DFT results

Sr4SbPBr2 [I-4m2] | DSH | calculated bandgap 2.33 eV
Heusler ScCu$_{2}$In | DFT-PBEsol | calculated bandgap 0.00 eV
LiSrSb [P4/nmm] | r2SCAN+D3(BJ) | calculated bandgap 1.11 eV
rhombohedral La$_{2}$Au [R-3m, no. 166] | HSEsol | calculated bandgap 0.00 eV
KPtO6I [P312] | SCAN+rVV10 | calculated bandgap 2.49 eV
monoclinic Ge$_{5}$Si$_{3}$ [Pm, no. 6], under biaxial strain of +3.6% in the (001) plane, other dimensions fixed | WC | calculated bandgap 0.00 eV
monoclinic YNi$_{3}$ZnAl [P2/m, no. 10], constrained to the CaNi$_{3}$ZnAl lattice | HSE12s+SOC | calculated bandgap 0.00 eV
monoclinic BaPbTi$_{3}$O$_{8}$ [Cm, no. 8] | LDA+U | calculated bandgap 2.76 eV
BaCa2PAs [P4mm] | SCAN | calculated bandgap 2.06 eV
tetragonal AlB$_{2}$N$_{3}$ [I-4m2, no. 119], under biaxial strain of +2.25% in the (110) plane, other dimensions fixed | HSE12 | calculated bandgap 4.75 eV
trigonal CdZn$_{2}$Se$_{3}$ [P3m1, no. 156], at 1.5 GPa | GW (G0W0@r2SCAN) | calculated bandgap 2.04 eV
rhombohedral NiSnO$_{3}$ [R-3, no. 148] | MGGAC | calculated bandgap 2.30 eV